Computed values

| formula | case | functional | remark | effective coordination number CN_eff for cation plane 13, starting from the termination with the higher vacuum level | effective coordination number CN_eff for cation plane 14, starting from the termination with the higher vacuum level | effective coordination number CN_eff for cation plane 15, starting from the termination with the higher vacuum level | effective coordination number CN_eff for cation plane 16, starting from the termination with the higher vacuum level |
|---|---|---|---|---|---|---|---|
| m-Hf0.5Zr0.5O2 (011) slab in vacuum (P21/c, 16 cation layers) | alternately stacked hafnium and zirconium planes, uncoated | r2SCAN+rVV10 | not checked against measurements | 6.8 | 6.8 | 6.5 | 5.2 |